crystal	case	theory	remark	lowest unoccupied orbital energy ε_LUMO of the slab relative to E_vac (post-step, any volatile product removed) [eV]
Ge(111), with one H on each top Ge atom	etch step (*Ge)SiBr3 + HF(g) → *GeH + SiBr3F(g) (HF breaking the last Si-Ge back bond), 1.25 nm² cell	HSE06-D3(BJ)//r2SCAN+rVV10	its k-points omit Γ, so the gap may be too wide	-3.06